Simulation summary

DFT (r2SCAN) run on ZnSc2O2 in I4/mmm finished: ΔE_f = -2.5 eV atom⁻¹
Boltzmann equation in r²SCAN+rVV10, with Li's mass set to 63.5 run on wurtz-stannite Li2CdSnS4, temperature: 300, mass of: Li, mass: 63.5 finished: directionally averaged κ_L at room temperature from the r2SCAN phonon BTE with one element's mass altered = 4.84 W m⁻¹ K⁻¹, largest eigenvalue of κ_lat (r2SCAN, phonon BTE, T = 300 K, one element's mass altered) = 5.87 W m⁻¹ K⁻¹, lowest directional κ_L at room temperature (r2SCAN, phonon BTE, mass of one element altered) = 3.37 W m⁻¹ K⁻¹, ratio of maximum to minimum directional lattice thermal conductivity at room temperature from the Boltzmann transport equation with r2SCAN and an altered atomic mass for one element = 1.74, mean phonon thermal conductivity of the isotopically pure crystal at room temperature from the Boltzmann transport equation in r2SCAN, with the mass of one element altered = 4.97 W m⁻¹ K⁻¹, average frequency-normalised phonon broadening at room temperature from Boltzmann transport in r2SCAN with a modified mass for one element = 2.24 %
DFT (r2SCAN) run on LaBiO3 in R3c finished: largest squared coupling factor of the longitudinal thickness mode = 31.17 %, maximum longitudinal piezoelectric coefficient d_33 = 84.4 pC/N, maximum longitudinal piezoelectric constant e_33 = 2.54 C/m², maximum effective transverse piezoelectric coefficient e31,f = 3.03 C/m², largest g_33 over all crystal orientations = 186.2 mV m/N, maximum piezoelectric energy-harvesting FOM (e31,f)²/(ε_0ε_r) = 30.7 GPa
DFT (r2SCAN) run on Sc6MoO12 in R-3 finished: ε_elec from r2SCAN = 5.13
r²SCAN+rVV10 run on In2Te2S in Cc, (010) surface finished: E_surf = 0.4 J/m2
DFT (r2SCAN) run on D019 Fe3Ge finished: ΔE_f = 0.0 eV atom⁻¹
r²SCAN+rVV10 run on BaMgTe2 in Pnma finished: crystallographic density D_x = 4.98 g/cm^3, E_hull (compound itself excluded from the hull) = 37 meV per atom, cohesive energy = 3.80 eV atom⁻¹
DFT (r2SCAN) run on Mg2CoAl8 in P4/mmm finished: ΔE_f = -0.1 eV atom⁻¹
an optimally tuned hybrid (PBE-based) run on Zr3TiO8 in I-42m finished: optimally tuned short-range exact-exchange fraction = 24.1 %, spread Ω of the Wannier function used in the optimal tuning = 1.11 Å²
DFT (r2SCAN) run on Zr6Cu16Al7 in Fm-3m finished: crystallographic density D_x = 6.97 g/cm^3, E_hull (compound itself excluded from the hull) = -35 meV per atom, cohesive energy = 4.58 eV atom⁻¹, D(E_F) = 0.39 per eV per atom
DFT (r2SCAN) run on Y5Cd4Al in P4/mmm finished: magnetization M = 0.0 μB per atom
DFT (r2SCAN) run on HfNi2B2 in C2/c finished: bulk modulus = 236 GPa
DFT (r2SCAN) run on Ti2GeH in I4/mcm, (312) surface finished: E_vac − E_F = 3.9 eV
Boltzmann equation in the hybrid HSE06 run on olivine Mg2SiO4, temperature: 300 finished: average lattice thermal conductivity at room temperature from the Boltzmann transport equation (HSE06) = 9.47 W m⁻¹ K⁻¹, phonon thermal conductivity κ_ph in the direction where it is lowest, from the Boltzmann equation with HSE06 at room temperature = 5.60 W m⁻¹ K⁻¹, κ_L anisotropy (max/min) at room temperature from the HSE06 phonon BTE = 2.17, HSE06-BTE average phonon linewidth normalized by frequency at room temperature = 1.36 %, wave-like tunneling fraction of κ_L at room temperature from the Boltzmann transport equation with HSE06 = 5.66 % [observed: thermal conductivity = 0.034 W/(cm K), or 3.4 W/(m K) (ceramic, 298 K, sintered, bulk density 2.8 g/cm3)]
DFT (r2SCAN) run on Sc4GaS2 in Cmcm finished: resistivity ρ at 300 K = 91 μΩ-cm
DFT (r2SCAN) run on Mg2InSbO6 in R3, (10-17) surface (remark: may be polar) finished: E_surf = 1.6 J/m2